| compound | space group | method | result |
|---|---|---|---|
| GdAg14Cd6InSn6Te14Se14 | P1 | r2SCAN+rVV10 | energy of formation -0.34 eV/atom |
| Ir1 Sn1 Ta1 | No. 131 | r²SCAN | bulk modulus 197 GPa |
| As1 O2 | No. 33 | HSE | computed least direct gap 3.58 eV; computed band gap with spin-orbit coupling 3.56 eV |
| C8 Hf2 In1 Sb1 Zr7 | No. 160 | r²SCAN | volume 14.8 Å³/atom |